Simulation summary

* (101) surface of α-cristobalite SiO2 with a single-silanol density of 4.9 nm⁻², C atom (in a molecule with no bond to the surface; bonded to 3 H and Si) of intact adsorbed SiMe(OMe)3, adsorption density 0.61 nm⁻²: PBEsol ΔSCF on r2SCAN+rVV10 geometries (remark: not checked against measurements) core-level C 1s binding-energy shift (relative to C bonded to 3 H and Si in gaseous SiMe(OMe)3) 0.78 eV